First-principles data

Crystal; Method; Remark; DC dielectric constant
Zr₀.₇Si₀.₂Al₀.₁O₁.₆₇₁N₀.₁₈₆ glass; DFT (r2SCAN); a learned potential made the glass; 18.7
35.1GeO₂–17In₂O₃–33.9SnO₂–14ZnO glass (mol%); DFT (r2SCAN); a learned potential made the glass; 12.3
Si₀.₇Mg₀.₃O₀.₅₂₃N₀.₇₈₅ glass; DFT (r2SCAN); a learned potential made the glass; 9.02
amorphous Sn39In22Zn22Al17 oxide; DFT (r2SCAN); a learned potential made the glass; 13.2
Si₅₈B₁₅C₁₄N₁₃ glass (2.537 g/cc); DFT (r2SCAN); a learned potential made the glass; 17.0
Ge₃₈Sn₅Se₅₇ glass; DFT (r2SCAN); a learned potential made the glass; 18.3
13SiO₂-87TeO₂ glass (mol%); DFT (r2SCAN); a learned potential made the glass; 20.5
Al₀.₅₇Hf₀.₄₃O₁.₄₂₄N₀.₁₉₄ glass; DFT (r2SCAN); a learned potential made the glass; 13.6
42.6Al₂O₃–45TiO₂–12.4La₂O₃ glass (mol%); DFT (r2SCAN); a learned potential made the glass; 15.3
Si₀.₆₂Al₀.₂₆Ca₀.₁₂O₁.₃₃₉N₀.₂₇₄ glass; DFT (r2SCAN); a learned potential made the glass; 6.44
61.3Ga₂O₃–38.7ZnO glass (mol%); DFT (r2SCAN); a learned potential made the glass; 11.3
66.3SnO₂–22.7In₂O₃–11MgO glass (mol%); DFT (r2SCAN); a learned potential made the glass; 15.2
79.5ZnO-16.9Ga₂O₃-3.6In₂O₃ glass (mol%); DFT (r2SCAN); a learned potential made the glass; 12.2
amorphous Hf83Sr9Si8 oxynitride with 47% N; DFT (r2SCAN); a learned potential made the glass; 21.3
Si₀.₅₅Al₀.₃₂La₀.₁₃O₁.₄₂₇N₀.₂₃₂ glass; DFT (r2SCAN); a learned potential made the glass; 8.59
90.1SiO₂–9.9Y₂O₃ glass (mol%); DFT (r2SCAN); a learned potential made the glass; 5.80